We ran r2SCAN and r2SCAN+rVV10 on CaB2N2H10 [C2] and found that its static dielectric constant is 5.5.

When ZnBeTe₂ [Pmn2₁] is calculated with r2SCAN+rVV10, the formation energy is -0.47 eV/atom.

When positive charge carriers (holes) in Sr₂ScO₃F [P4/nmm] is calculated with r2SCAN + spin-orbit coupling, the highest power factor over relaxation time (300 K) is 9.0 ×10¹⁰ W/(m K² s), the highest power factor over relaxation time (600 K) is 22 ×10¹⁰ W/(m K² s) and the highest power factor over relaxation time (900 K) is 43 ×10¹⁰ W/(m K² s).

We ran HSE06 + spin-orbit coupling on holes in ZnPd2PtO6 [Cmmm] and found that its Seebeck coefficient at 900 K (doping 1e+18 per cm³) is 66 μV/K, its Seebeck coefficient at 900 K (doping 1e+19 per cm³) is 83 μV/K, its Seebeck coefficient at 900 K (doping 1e+20 per cm³) is 187 μV/K and its Seebeck coefficient at 900 K (doping 1e+21 per cm³) is 114 μV/K.

We ran HSE06 on electron carriers in scheelite-type praseodymium orthoarsenate and found that its Seebeck coefficient at 900 K (doping 1e+18 per cm³) is -767 μV/K, its Seebeck coefficient at 900 K (doping 1e+19 per cm³) is -569 μV/K, its Seebeck coefficient at 900 K (doping 1e+20 per cm³) is -372 μV/K and its Seebeck coefficient at 900 K (doping 1e+21 per cm³) is -181 μV/K.

We ran r2SCAN + spin-orbit coupling on holes in Mg4P6ON12 [I-43m] and found that its Seebeck coefficient at 900 K (doping 1e+18 per cm³) is 857 μV/K, its Seebeck coefficient at 900 K (doping 1e+19 per cm³) is 659 μV/K, its Seebeck coefficient at 900 K (doping 1e+20 per cm³) is 460 μV/K and its Seebeck coefficient at 900 K (doping 1e+21 per cm³) is 260 μV/K.

We ran r2SCAN on Bi₃TiNbO₉ (bismuth titanate niobate) [P2₁] and found that its rms displacement along one axis at 298 K (Bi) is 0.100 Å, its rms displacement along one axis at 298 K (Ti) is 0.073 Å, its rms displacement along one axis at 298 K (Nb) is 0.071 Å and its rms displacement along one axis at 298 K (O) is 0.097 Å.

We ran r2SCAN on NaBaZrF₇ [Pnma] (at 300 kelvin) and found that its median free path (heat carriers) is 7.2 nm, its median speed (heat carriers) is 2.2 km/s and its median lifetime (heat carriers) is 2.7 ps.

When Bi₂NiAlO₆ [R3] is calculated with r2SCAN+U and HSE06, the static dielectric constant is 30.7.

We ran r2SCAN on double perovskite Ba₂MgUO₆ and found that its mean longitudinal polar phonon is 52 meV.

When holes in C12H10Br4Hg2N4 [P-1] is calculated with r2SCAN + spin-orbit coupling (remark: The holes are so heavy that they may hop rather than move in bands, which the calculation assumes), the highest power factor over relaxation time (300 K) is 6.8 ×10¹⁰ W/(m K² s), the highest power factor over relaxation time (600 K) is 9.5 ×10¹⁰ W/(m K² s) and the highest power factor over relaxation time (900 K) is 11 ×10¹⁰ W/(m K² s).

We ran r2SCAN on YMgAg [P6̄2m] and found that its rms displacement at 298 K (Y, c) is 0.111 Å, its rms displacement at 298 K (Y, perpendicular to c) is 0.105 Å, its rms displacement at 298 K (Mg, c) is 0.117 Å, its rms displacement at 298 K (Mg, perpendicular to c) is 0.107 Å, its rms displacement at 298 K (Ag, c) is 0.110 Å and its rms displacement at 298 K (Ag, perpendicular to c) is 0.110 Å.